Mo3Si [Pm-3n], V migration by the vacancy mechanism, on Mo's site, paired with a vacancy of Mo by RPBE on r²SCAN geometries (remark: not checked against measurements) => binding energy of the solute–vacancy pair (positive values mean binding) -0.03 eV
4H-silicon carbide [P6₃mc], calcium on the silicon site, 4H polytype, charge -1, spin 1/2, on the quasi-cubic site of Si, about Cs symmetry, nucleus: Si with 4 C at 1.86 to 1.90 Å, 1.86 Å from the atom with the most spin, mean of 3 alike by HSE (remark: the isotropic part lacks core polarization) => weakest principal silicon-29 hyperfine coupling 27.5 MHz, ²⁹Si hyperfine parameter A_2 (principal values ordered by magnitude) 28.2 MHz, largest-magnitude principal value of the ²⁹Si hyperfine tensor 29.1 MHz
hydroxylated m-HfO₂(1̄11) (2.3 terminal OH, 2.3 bridging OH and 2.3 H₂O per nm²), reaction O-H* + InMe3 → O-InMe2* + CH4 (first ligand exchange), 1.31 nm² supercell by r²SCAN+rVV10 (remark: other bonds change too) => difference in zero-point energy between the transition state and the adsorbed state -0.13 eV, zero-point energy correction to the adsorption energy before reaction 0.06 eV
cobalt at the symmetric [11̄0] tilt boundary Σ3 (112) of fcc copper, substituted for Cu, areal solute concentration 6.39 atoms/nm² by LDA + Landauer transport (remark: the same calculation in r2SCAN missed its lab check on pure metals' clean boundaries; the solute hardly binds there; the solute's site lies off the boundary plane; the functionals differ widely on the added resistance; what a magnetic solute adds depends strongly on the functional; may not be converged) => specific resistance, ↑ spin channel only 0.277 fΩ m², spin-down RA product 1.27 fΩ m²
reaction IrO(EtCp)* → IrO* + (EtCp)* on Ir(211) by harmonic transition-state theory on optB88-vdW//rev-vdW-DF2 (remark: the same calculation in rev-vdW-DF2 missed its lab check on barriers; an adsorbate's ring lies on the surface, and has nearly left its metal; no saddle, as the path falls straight to the products) => log₁₀ of the forward rate constant k_f (s⁻¹) at 200 °C 11.7, log₁₀ of the forward rate constant k_f (s⁻¹) at 300 °C 11.8, log₁₀ of the forward rate constant k_f (s⁻¹) at 400 °C 11.9
clean AlN(101̄0), surface N atom (bonded to 3 Al, and to Hf of the adsorbate; level with the adsorbate-free surface's top heavy atom) beside intact adsorbed Hf(NMe2)4, adsorbed at a surface density of 0.59 × 10¹⁴ per cm² by r²SCAN+rVV10 (remark: partly dissociated, with a bond stretched by over 18%) => N-Al bond length (min) 1.86 Å, N-Al bond length (max) 1.89 Å, N–Hf bond length to the adsorbate 2.24 Å
wurtzite ZnO [P63mc], Ag on Zn's site next to N on O's site, charge 0, spin 1, about C1 symmetry, nucleus: Zn with 3 O at 1.95 to 1.98 Å and 1 N at 1.98 Å, 1.98 Å from the atom with the most spin by HSE (remark: the ground state is unsure; the isotropic part lacks core polarization) => ⁶⁷Zn HFC tensor eigenvalue of least magnitude -6.63 MHz, principal component of A(⁶⁷Zn) with the second-largest absolute value -12.2 MHz, largest-magnitude principal value of the ⁶⁷Zn hyperfine tensor -13.8 MHz
PtAl [P213], free-standing 1.22 nm thick (100) film, 10 atomic layers, both faces Al/Pt-terminated and cut 0.92 Å above the next Al/Pt layer, with 4.2 N atoms/nm² adsorbed in an ordered layer on the top face, 300 K, current along the more conductive in-plane <100> axis by PBEsol on rescaled r²SCAN geometries (remark: not checked against measurements) => ballistic conductance per width G/W at -0.2 eV relative to the Fermi level 3.90 G₀/nm, ballistic conductance per width G/W at -0.1 eV relative to the Fermi level 3.52 G₀/nm, ballistic conductance per width G/W at +0.1 eV relative to the Fermi level 4.60 G₀/nm, ballistic conductance per width G/W at +0.2 eV relative to the Fermi level 5.10 G₀/nm
Ca/Zr co-substituted wurtzite GaN with cation-site fractions of 16.7% Ca and 16.7% Zr, (0001) thin film under +2% biaxial strain, one quasirandom Ga₃₂Ca₈Zr₈N₄₈ supercell by GGA-PBEsol (remark: not checked against measurements) => cell length a 3.423 Å, c 5.178 Å
initially clean Nb(110) after adsorption of 13.0 Br atoms per nm², removal of one surface atom as NbBr5(g), 0.92 nm² supercell by r²SCAN+rVV10 (remark: not checked against measurements; a rebuilt layer, which a real surface needn't reach; an upper bound) => energy required for removal at the least strongly held site found, any ligands being taken from the surface 1.18 eV
am-Ga₂O₃, O atom (bonded to 3 Ga; 3.00 Å from the defect) at an O vacancy (charge 0; the missing O was bonded to 3 Ga; nearest metals Ga at 1.4 Å, Ga at 1.6 Å, Ga at 2.3 Å, Ga at 3.1 Å and Ga at 3.6 Å) by r²SCAN (remark: such values missed their lab check; a learned potential made the glass) => C_Q (e²qQ/h) of ¹⁷O 4.89 MHz, η_Q 0.40
TiN(111) with the next N layer sites fully taken by O and one third of the O capped with H, band of the symmetric Ti-O stretch of O bonded to three Ti (mixed with the symmetric Ti-O stretch of OH bonded to three Ti; the higher in wavenumber of 2 such; one mode per cell), 0.9 nm² surface cell by r²SCAN+rVV10 (remark: not checked against measurements; an idealized termination) => infrared intensity I_⊥ (per cell, field perpendicular to the surface plane) 100 km/mol
gallium zinc oxide (amorphous, 1 Ga per 1 Zn), Ga atom (with a share of the trapped electrons; neighbours O at 1.87, 1.88 and 2.10 Å; nearest metal Zn at 2.62 Å; 1.49 Å from the defect) at an O vacancy (charge 0; the missing O was bonded to 1 Ga and 2 Zn; nearest metals Ga at 1.5 Å, Zn at 1.6 Å, Zn at 1.8 Å, Zn at 2.9 Å and Zn at 3.8 Å) by r²SCAN ΔSCF (remark: not checked against measurements; a learned potential made the glass) => Ga 2p binding energy relative to the average for gallium in the defect-free film -0.29 eV
gas-phase conversion of WO(OH)₂F₂ to WO(OH)₃F via protonolysis by H₂O with release of HF by ωB97M-V//ωB97X-D3(BJ) (remark: this method missed its lab check on activation energies; the saddle lies below the separated products) => ΔH‡(298 K) relative to separated reactants on the singlet surface -2.2 kJ mol⁻¹
the aqueous conversion of [Ba(C6H5O2)(H2O)8]⁺ (capped square antiprismatic, singlet, ligand bound by 1 phenolic O, protonated at phenolic O) to [Ba(C6H5O2)(H2O)7]⁺ (dodecahedral, singlet, ligand bound by 1 phenolic O, protonated at phenolic O), balanced by liquid water; ligand, in any protonation state: catecholate by LC-ωPBE-D3(BJ)/SMD//B3LYP-D4 with no outer waters (remark: not checked against measurements) => standard free energy change ΔG° at 25 °C -16.2 kJ mol⁻¹
CuAu-I ordered InGaAs₂ [P4̄m2], gold on the gallium site, total magnetization (μB): 0 for q = 0, 1 for q = -1 by HSE06 + one-dimensional multiphonon theory (remark: the spin is unsure; other routes probably dominate; depends on where the coupling is taken; such values missed their lab check badly, and real capture can be far faster) => direct multiphonon electron capture cross-section at 300 K, charge state 0 2.6e-20 cm², direct multiphonon electron capture cross-section at 150 K, charge state 0 2.3e-21 cm², direct multiphonon electron capture cross-section at 450 K, charge state 0 8.3e-20 cm², C_n (300 K, direct multiphonon capture, defect charge q = 0 before capture) 1.6e-12 cm³/s, thermal activation energy of σ_n near 300 K, electron capture at q = 0 0.08 eV, σ_p (direct multiphonon, 300 K, q = -1) 1.8e-19 cm²